Computed values

Crystal & Case & Theory & Remark & Result \\
\hline
F-substituted CoSi$_2$(111) (Si-terminated, one Si → F, site depth 1.5 Å) & - & BEEF-vdW on rescaled rev-vdW-DF2 geometries & the same calculation in rev-vdW-DF2 missed its lab check on pure metals; the thin clean slab is slightly more stable with its upper planes slid; metastable, as the impurity lies over 1 eV lower away from the site & incorporation energy of F in place of Si (F supplied by gaseous HF minus ½ H$_2$, displaced atom going to crystalline Si) 2.99 eV; energy change on moving the impurity to this site from an equivalent site 6.1 Å below the surface 0.22 eV \\
O in place of one Ta atom 0.8 Å below the Si-terminated TaSi2(10-12) surface & O relaxes off the site & RPBE on rescaled rev-vdW-DF2 geometries & the same calculation in rev-vdW-DF2 missed its lab check on pure metals; a host atom moved far off its site; metastable, as a structure with a displaced host atom lies lower & energy to replace one tantalum atom with oxygen, using gaseous H$_2$O minus H$_2$ as the source and solid tantalum as the sink 1.99 eV; energy change on moving the impurity to this site from an equivalent site 4.2 Å below the surface -2.33 eV \\